First-principles data

We ran PET-MAD-S 1.6 (machine-learned potential) on Hf3N2O3 in Cmcm ([100] axis strained by -2.25%, remaining dimensions unchanged) and found that its strain energy is 7.601 meV/atom and its uniaxial tensile stress (negative in compression) is -7.763 GPa. When tin silicide (SnSi7) in P-43m (biaxial ε∥ = +1%, (001) plane) is calculated with DFT (PBE), the strain energy is 1.961 meV/atom and the average in-plane stress (tensile positive) is 1.412 GPa. When Sr3V2O8 (strontium orthovanadate) in R-3m (ε_[0001] = -1.2%, uniaxial) is calculated with MACE-MPA-0 (machine-learned potential), the strain energy is 0.961 meV/atom and the uniaxial tensile stress (negative in compression) is -1.751 GPa. We ran MACE-MPA-0 (machine-learned potential) on intermetallic Mg2CeCu9 in P6_3/mmc ((11-20)-plane biaxial strain: -3%, cell clamped out of plane) and found that its strain energy is 19.27 meV/atom and its average in-plane stress (tensile positive) is -7.429 GPa. We ran PET-OMAD-S+D3(BJ) (machine-learned potential) on gold silver telluride (AuAgTe4) in P2/c (ε_[010] = +1.5%, uniaxial) (remark: doubtful: it relaxed to a cell whose proportions differ from the given one's by over 8%) and found that its strain energy is 0.733 meV/atom and its uniaxial tensile stress (negative in compression) is 0.678 GPa. When Na2HgO2 in I4/mmm (+1.2% shear strain between [100] and [001]) is calculated with DFT (PBE), the strain energy is 0.096 meV/atom and the shear stress τ is 0.159 GPa. When niobium iron germanide (NbFe6Ge6) in P6/mmm ([1-100], [0001] shear strain component = +1.5%) is calculated with PET-OMat-S (machine-learned potential), the strain energy is 0.681 meV/atom and the shear stress τ is 1.058 GPa. When Ta2V3Si in P63/mmc (+4.5% biaxial strain in the (0001) plane, other dimensions held) is calculated with SevenNet-0 (machine-learned potential), the strain energy is 71.83 meV/atom and the average in-plane stress (tensile positive) is 14.96 GPa. When a two-dimensional structure of MoTe2 (molybdenum ditelluride) (εyy = +4.5%, other strain components zero, y in-plane and ⊥ shortest lattice vector) is calculated with r2SCAN meta-GGA, the strain energy is 18.44 meV/atom and the in-plane uniaxial stress (+ tensile, − compressive) is 3.421 N/m. When gallium aluminum nitride (GaAl3N4) in P-4m2 (biaxial ε∥ = -3.6%, (110) plane) is calculated with BLYP, the strain energy is 26.94 meV/atom and the average in-plane stress (tensile positive) is -11.22 GPa. When Mo3WS8 in Imm2 (+1% biaxial strain in the (010) plane) is calculated with PET-OMat-S+D3(BJ) (machine-learned potential), the strain energy is 2.921 meV/atom and the average in-plane stress (tensile positive) is 2.612 GPa. We ran MACE-MPA-0 (machine-learned potential) on cadmium zinc sulfide (Cd5ZnS6) in R3 (biaxial ε∥ = -2%, (0001) plane) and found that its strain energy is 6.073 meV/atom and its average in-plane stress (tensile positive) is -1.971 GPa. We ran PET-OMat-S (machine-learned potential) on a two-dimensional structure of vanadium tin selenide (VSnSe4) (uniaxial strain εyy = -1%, y in-plane and ⊥ shortest lattice vector) and found that its strain energy is 0.611 meV/atom and its in-plane uniaxial stress (+ tensile, − compressive) is -0.502 N/m. When stishovite (SiO2) in P42/mnm (+3% uniaxial strain along [110]) is calculated with BKS (force field), the strain energy is 12.17 meV/atom and the uniaxial tensile stress (negative in compression) is 16.34 GPa. We ran DFT (PBEsol) on FePt2Mn in Pmmm (-3% uniaxial strain along [010], other dimensions held) (remark: doubtful) and found that its strain energy is 13.50 meV/atom. We ran DFT (PBEsol) on 3C-silicon carbide in F-43m ([001] axis strained by +2.4%, remaining dimensions unchanged) and found that its strain energy is 7.113 meV/atom and its uniaxial tensile stress (negative in compression) is 9.213 GPa. When CdTe (cadmium telluride) (biaxial ε∥ = -1.5%, (001) plane) is calculated with PET-OMAD-S (machine-learned potential), the strain energy is 1.953 meV/atom and the average in-plane stress (tensile positive) is -0.603 GPa. When BiFeO3 (bismuth ferrite) in R3c (biaxial ε∥ = -1.5%, (0001) plane) is calculated with PET-OMat-S (machine-learned potential) (remark: not the ground state), the strain energy is 5.331 meV/atom and the average in-plane stress (tensile positive) is -4.472 GPa. We ran PET-OMat-S (machine-learned potential) on CrFeAl2Ge2 in P-4m2 (+3% biaxial strain in the (100) plane) and found that its strain energy is 18.23 meV/atom and its average in-plane stress (tensile positive) is 5.898 GPa. When indium aluminum oxide (InAl3O6) in R3 (biaxial ε∥ = +2%, (0001) plane) is calculated with DFT-LDA, the strain energy is 11.65 meV/atom and the average in-plane stress (tensile positive) is 9.832 GPa. When strontium hafnium bismuth antimonide (SrHfBi2Sb4) in P4/mmm (biaxial ε∥ = +1%, (001) plane) is calculated with r2SCAN meta-GGA (remark: doubtful: it includes the strain energy of another functional's geometry), the strain energy is -1.838 meV/atom. We ran EAM (force field) on intermetallic FeCoNi2 in Pmmm (biaxial ε∥ = -3%, (001) plane) and found that its strain energy is 21.05 meV/atom and its average in-plane stress (tensile positive) is -10.34 GPa. When cobalt platinum silicide (Co2Pt3Si10) in I4/mmm (biaxial ε∥ = -1.2%, (001) plane) is calculated with SevenNet-l3i5 (machine-learned potential), the strain energy is 1.491 meV/atom and the average in-plane stress (tensile positive) is -1.371 GPa. When Ge2BiSbTe5 in Cm ((010)-plane biaxial strain: +3%, cell clamped out of plane) is calculated with DFT (PBE), the strain energy is 8.355 meV/atom and the average in-plane stress (tensile positive) is 1.174 GPa.